First-principles data

| crystal | space group | functional | volume [Å³/atom] |
|---|---|---|---|
| Tl2AgSbSe4 | R3m | r²SCAN | 26 |
| lithium metaarsenite | Pca2₁, #29 | r²SCAN | 14 |